Simulation summary

Ru (0001), bare, bis(ethylcyclopentadienyl)ruthenium adsorbed on a full inhibitor layer of trichloro(propyl)silane (bound by Si(nPr)Cl3 → SiC3H7Cl* + 2 Cl*; 1.3 per nm²), less one molecule per cell,, surface cell area 1.57 nm² by r²SCAN+rVV10 → d_min(C_molecule–Ru_surface) 2.14 Å, minimum adsorbate–surface Ru–Ru distance 2.45 Å, height of the precursor's Ru relative to the undisturbed layer's topmost non-H atom -1.3 Å, net QTAIM (Bader) charge of the adsorbed species -0.33 e